Calculated properties

With r²SCAN, we obtain for Ga₈Y₃ (C2/m) an imaginary dielectric function ε_2 (interband only) at 0.5 eV of 22, an imaginary dielectric function ε_2 (interband only) at 0.75 eV of 25, an imaginary dielectric function ε_2 (interband only) at 1 eV of 27, an imaginary dielectric function ε_2 (interband only) at 1.25 eV of 27, an imaginary dielectric function ε_2 (interband only) at 1.5 eV of 27 and an imaginary dielectric function ε_2 (interband only) at 2 eV of 26. Calculations on Zr₃Mg₅ (P4/mmm) with r²SCAN yield a ΔH_f of 0.0 eV per atom. With r²SCAN+U, we obtain for Ca2MnCr2O8·2H2O (P-1) a magnetic moment per atom of 0.0 μB per atom. With r²SCAN+rVV10, we obtain for InBiS₂ (C2/c) a ħω_p of 4.58 eV, a root-mean-square Fermi velocity of 12.0 ×10⁵ m/s, a product of resistivity and mean free path of 29.0 ×10⁻¹⁶ Ω m², a smallest principal plasma frequency of 0.60 eV, a plasma frequency along the direction where it is highest of 5.87 eV and a resistivity scaling figure of merit ρλ for the best axis of 18.5 ×10⁻¹⁶ Ω m². With r²SCAN, we obtain for InPd₂La (Pmma) an imaginary dielectric function ε_2 (interband only) at 0.5 eV of 48, an imaginary dielectric function ε_2 (interband only) at 0.75 eV of 44, an imaginary dielectric function ε_2 (interband only) at 1 eV of 29, an imaginary dielectric function ε_2 (interband only) at 1.25 eV of 23, an imaginary dielectric function ε_2 (interband only) at 1.5 eV of 22 and an imaginary dielectric function ε_2 (interband only) at 2 eV of 17. Calculations on TiTaMn (I4mm) with r²SCAN yield an incompressibility of 189 GPa. Calculations on Ag₅IrSc₆ (Cmmm) with r²SCAN yield a mean atoms-in-molecules (AIM) charge on Sc of 1.56 e, a mean atoms-in-molecules (AIM) charge on Ir of -2.47 e and a mean atoms-in-molecules (AIM) charge on Ag of -1.38 e. Calculations on IrMgY₂ (P4/mmm) with r²SCAN yield an imaginary dielectric function ε_2 (interband only) at 3 eV of 9.4 and an imaginary dielectric function ε_2 (interband only) at 5 eV of 10.